With r2SCAN+rVV10, we obtain for initially bare Ru(10-10), after adsorbing 6.5 H per nm² (0.92 nm² cell) (remark: its electronic state is in doubt; r2SCAN+rVV10's magnetism here may be an artefact; this method missed its lab check on level shifts) an electron work function of 5.42 eV and a work-function difference, modified minus unmodified surface of 0.56 eV.

With r2SCAN on r2SCAN+rVV10 geometries, we obtain for the reaction Si-Si + H2 → Si-H + H-Si of one molecule with one Si-Si bond in non-crystalline SiOₓ of composition x = 1.5 (Si44O66 cell) (single site chosen for a low-energy TS: bond length 2.36 Å, Si under attack bound to 2 O and 2 Si, departing Si bound to 2 O and 2 Si with angles of 97°, 115° and 117° to that bond) (remark: barely checked against measurements; the glass is a bond-switching model; other bonds change too; probably about 0.2 eV too low, to judge by coupled cluster on molecules; the highest of 2 saddles) a TS energy (relative to the isolated molecule and bare glass) of 1.85 eV and an activation energy Ea from the lowest-energy pre-reaction state at the bond of 1.43 eV.

Calculations on the point defect N_i in wurtzite zinc(II) oxide [P6_3mc, no. 186] (charge 0, spin 1/2, about Cs symmetry, nucleus: Zn with 1 N at 1.93 Å and 3 O at 1.96 to 1.97 Å, 1.93 Å from the atom with the most spin) with HSE yield an eQV_zz/h (⁶⁷Zn) of -11.5 MHz, a quadrupolar asymmetry parameter ηQ of 0.66, a N↑ − N↓ in the atom's Voronoi cell of 0.004 electrons, a s-projected spin magnetization within the atom's PAW sphere of -0.006 electrons, a spin-up minus spin-down p occupation in the atom's PAW sphere of -0.005 electrons and a d-projected spin magnetization within the atom's PAW sphere of 0.011 electrons.

Calculations on the Ca_Al-C_Al associate in alpha-aluminum oxide (charge state +1, total spin 1/2, approximate point group C1) with HSE (remark: a lower, rearranged state exists) yield a combined contribution of all aluminum atoms to the net spin magnetisation of 0.00 electrons, a combined contribution of all carbon atoms to the net spin magnetisation of 0.00 electrons, a combined contribution of all calcium atoms to the net spin magnetisation of 0.02 electrons and a combined contribution of all oxygen atoms to the net spin magnetisation of 0.99 electrons.

Calculations on the H interstitial near the interface between HfO2/SiO2 and Si0.75Ge0.25(001) strained to Si (3.7 Å into the Si0.75Ge0.25 from interface 1, the upper (001) face of Si0.75Ge0.25 against SiO2, bonded to 2 Si at charge +1, bonded to 1 Si at charge -1) with HSE (remark: one site in one model; this method missed its lab check; includes rebonding) yield a mass-weighted displacement ΔQ between charge states 0 and -1 of 5.7 amu^½ Å.

Calculations on the short-circuited Ir/o-Hf0.5Zr0.5O2/Ir heterostructure (polar Pca2_1 phase, all layers (111)-oriented) (6 cation planes thick, ordered alloy, fcc Ir strained to fit the film, abrupt single-domain model, polarization counted from cubic fluorite, polarized from bottom to top, with one O vacancy just under cation plane 3 from the bottom (by its place in the cubic fluorite), on a site that is threefold in the bulk, one per 45 Å², neutral cell) with r2SCAN+rVV10 (remark: not checked against measurements) yield a distance between the vacant site and its nearest Zr neighbour in the relaxed structure of 2.46 Å, a distance between the vacant site and its nearest O neighbour in the relaxed structure of 2.07 Å and a distance between the vacant site and its nearest Hf neighbour in the relaxed structure of 2.23 Å.

Calculations on the reaction 4 W(s) + Zn(C2H5)2(g) → 4 WC(s) + Zn(s) + 5 H2(g) with r2SCAN+rVV10//rev-vdW-DF2 (remark: this method missed its lab check, putting depositions too far uphill) yield an electronic contribution to the reaction energy of -1.21 eV, a ΔG_rxn (200 °C, each gas at 1 bar) of -4.05 eV, a ΔG_rxn (300 °C, each gas at 1 bar) of -4.43 eV and a ΔG_rxn (400 °C, each gas at 1 bar) of -4.82 eV.

With PBEsol ΔSCF on r2SCAN+rVV10 geometries, we obtain for an N atom (bonded to 3 Al of the surface) of reacted NO (split into N (on Al) and O (on Al)) on clean Al(111) (coverage = 0.91/nm2) (remark: not checked against measurements; other products may be lower) an EB(N 1s) + Φ(adsorbate-free surface) − EB(N 1s of N bonded to 3 H in gas-phase NH3) of -5.59 eV.

With HSE06 on r2SCAN geometries, we obtain for an O atom (bonded to 1 In and 3 Ga; 3.17 Å from the defect) at interstitial H (charge -1; as a hydroxyl; nearest metals Ga at 2.5 Å, In at 2.7 Å, Ga at 2.8 Å, Ga at 3.0 Å and In at 3.1 Å) in a-InGaO (In:Ga = 1:2) (remark: such values missed their lab check; a learned potential made the glass; metals trap two of the electrons, and in HSE06 such forms are almost never as stable as charge +1) a C_Q (e²qQ/h) of ¹⁷O of 2.68 MHz.

With r²SCAN, we obtain for an O atom (neighbours Ga at 1.94 Å (which has 4 O), Zn at 1.99 Å (4 O), Zn at 2.04 Å (3 O), Ga at 2.10 Å (5 O); 2.61 Å from the defect) at interstitial H (charge -1; as H on metal; nearest metals Zn at 1.6 Å, Zn at 1.7 Å, Ga at 2.5 Å, Zn at 2.9 Å and Zn at 2.9 Å) in amorphous Ga-Zn oxide (Ga:Zn = 1:2) (remark: not checked against measurements; a learned potential made the glass; usually not the lowest form at this charge; includes a lasting rearrangement of the glass; without the cell's charged background, about 0.2 eV higher per unit of positive charge; with the core hole its sign may differ) an initial-state O 1s core-level binding energy shift relative to the O average in the defect-free film of 0.47 eV and an O 1s binding energy shift in the initial-state approximation, relative to the same atom without the defect of 0.73 eV.

With rev-vdW-DF2, we obtain for SiH3CH3* → CH3* + SiH3* on Cl-precovered (8.5 nm⁻²) Co/Si-terminated CoSi(100) (lateral cell area: 1.17 nm²) (remark: this method missed its lab check on clean surfaces' barriers; the surface itself rearranges; the saddle has no imaginary mode on a rigid slab; the layer rearranges into a higher form than its reference, and a lower one may exist) an energy barrier for the surface reaction from the adsorbed initial state of 2.74 eV and an Ea,rev (from separately adsorbed products) of 1.46 eV.

With DD-PBE0 on HSE06 geometries, we obtain for the W_Hf-Al_Zr associate in HZO [Pc, no. 7] (polar orthorhombic phase, Hf and Zr in alternate (001) planes, charge -1, spin 1, about C1 symmetry, nucleus: Hf with 7 O at 2.05 to 2.25 Å, 3.53 Å from the atom with the most spin) (remark: hardly checked against measurements for such a metal; the isotropic part lacks core polarization) a ¹⁷⁷Hf Fermi contact hyperfine interaction of 4.80 MHz and an axial part (A∥ − A_iso)/2 of the ¹⁷⁷Hf hyperfine tensor of 0.31 MHz.

With r2SCAN with a full core hole, we obtain for an O atom (neighbours In at 2.06 Å (which has 5 O), In at 2.10 Å (5 O), In at 2.18 Å (5 O)) in a-InZnO (In:Zn = 5:1) (pristine structure from quench run 2, 1 eV line broadening, absolute energy scale set by the measured peak of ZnO) (remark: not checked against measurements; a learned potential made the glass) a peak absorption cross section at the oxygen K edge (1st peak out of 4) of 0.88 Mb, an oxygen K-edge photoabsorption cross section at peak 2 of 4 of 0.76 Mb, an O K-edge XAS peak height (absolute cross section, 3rd of 4 peaks) of 0.51 Mb and an O K-edge XAS peak cross-section (peak 4 of 4) of 0.43 Mb.

Calculations on OH on the clean TiO2-terminated tetragonal SrTiO3(001) surface (molecular adsorption, coverage 0.83 nm⁻²) with r2SCAN+rVV10 (remark: a self-trapped state could be lower; the gap nearly closes, so it's sensitive to the cell and method; the real surface's reconstruction is left out) yield a sum of the net atomic Bader charges over the adsorbate of -0.54 e, an adsorption-induced vacuum level shift of 0.22 eV and a size of the Hirshfeld-partitioned spin moment on the adsorbed species of 0.00 Bohr magnetons.

Calculations on randomly distributed N interstitials in zirconium trialuminide [I4/mmm, no. 139] (D0₂₃-type, 5.8 for every 100 host lattice sites, no phonons, directionally averaged) with r2SCAN + Kubo-Greenwood on PBEsol geometries (remark: not checked against measurements; the interstitials may not be on their most stable site) yield an electrical resistivity in the T → 0 limit of 83.8 μΩ·cm and a ρ_res/c (c = defect concentration) of 15 μΩ cm per % of sites.

With HISS, we obtain for a trivalent carbon defect bonded to three silicon atoms near the interface of SiO2 on the polar faces of 4H-SiC (0.8 Å into the 4H-SiC from interface 2, the C face, (000-1), of 4H-SiC against SiO2, total charge +1, reaction: among the atoms of C-H + H on an anion, a step that breaks O-H and forms C-H) (remark: one path at one site in one model; the reactants have a lower arrangement; the same calculation in HSE06 missed its lab check) an energy of the initial state relative to the neutral dangling bond alone, H2 in the gas phase and a hole at the valence-band edge of 4H-SiC of -3.28 eV.

Calculations on Ir(C2H4)2(O2C5H7) adsorbed on B-precovered Ir(211) at 2.2 B nm⁻² (1.82 nm² cell, acac: acetylacetonate) with rev-vdW-DF2 (remark: it may split as it lands) yield a Bader net charge Q_ads of -0.04 e, a ΔWF on adsorption of -1.15 eV and a highest harmonic vibrational frequency of the adsorbate of 3102 cm^-1.

Calculations on tetragonal (P42/nmc) HfO2 with Mg on 6.25% of the cation sites and Nb on 12.5% of the cation sites (stress-free, one quasi-random Hf26Nb4Mg2O64 cell) with r2SCAN+rVV10 (remark: the tetragonal cell is distorted, and is tetragonal only on average; the cell is held, and may deform if free) yield an effective polar-mode frequency of 204 cm^-1.

Calculations on a C atom (in C2H5O; bonded to 2 H, O and C) of reacted Si(OEt)4 (split into C6H15O3Si (on Hf and O) and C2H5O (on Hf)) on fluorinated monoclinic HfO2(001), with 7.6 bridging F per nm² (coverage 0.95 per nm²) with PBEsol ΔSCF on r2SCAN+rVV10 geometries (remark: its lab check passed, but had no case like this; one of several forms of this termination; the surface is metastable, as it has a lower form; other products may be lower) yield a BE(C 1s) relative to E_vac of the surface prior to adsorption (single-line experimental calibration) of 291.46 eV.

With r²SCAN, we obtain for the recoil ejection of N from the surface of β-Si3N4(0001) slab with 6.0 Si–H groups and 6.0 NH groups per nm² (PKA: N with 3 N–Si bonds to the surface, depth from topmost atom: 1.01 Å, direction: outward normal, cell: 1.50 nm², temperature: 0 K) a mean length of its N-Si bonds to the surface before the kick of 1.73 Å, a q(N) of the kicked atom (Bader partitioning, before recoil) of -2.32 e and a mean Bader charge ⟨q_Si⟩ of its bonding partners before the recoil of 2.97 e.

With HSE06 (relaxed in HSE06) + transition-state theory with r2SCAN prefactors, we obtain for interstitial H in amorphous InGaZnO4 of low density (5.53 g/cm³) (168-atom sample no. 8) (remark: a learned potential made the glass; the activation energy is too high, to judge by measurements) a log10 of the diffusion pre-exponential factor D0 in cm²/s, charge state +1, 100 to 400 °C of -1.1.

With B3LYP-D4/C-PCM, we obtain for the transition state in the aqueous cleavage of the Si-Si bond of SiH2(SiH3)-SiH3 (a cluster model of silicon) by HF (4 further explicit waters, etchant at 1 mol/L, direct path with no adduct; at this point: Si-F forms, Si-Si breaks and 3 H transfers) a d(Si–Si) for the bond to the leaving group of 3.276 Å, a magnitude of the unstable-mode frequency of 590 cm^-1, an interatomic distance r(Si-F) for the developing bond of 1.660 Å and an angle of the bond being formed to the leaving-group bond of 165 degrees.

Calculations on gaseous SiF3Br (name: bromotrifluorosilane) with binary-encounter-Bethe (BEB) theory on G0W0 levels//ωB97X-D3(BJ) (remark: not checked against measurements) yield a total electron-impact ionization cross section at 200 eV of 7.73 Å², a total electron-impact ionization cross section at 500 eV of 4.85 Å² and a total electron-impact ionization cross section at 1000 eV of 3.03 Å².

With r2SCAN+rVV10, we obtain for a loss peak (mostly the antisymmetric C-H stretch of CH3 bonded to O) in the infrared difference spectrum (after less before, reacting groups only, field normal to the surface, 20 cm-1 line width) of the step O-Hf(OMe)3* + H2O → O-Hf(OH)(OMe)2* + MeOH (earlier: Hf(OMe)4 monomer binds at O-H and loses OMe as MeOH) on α-cristobalite SiO2(101) with 4.9 single silanols per nm² (1.6 nm² cell) (remark: not checked against measurements; the product may have lower forms) an integrated IR intensity of a single line as high as the loss peak, per cell of 11 km/mol.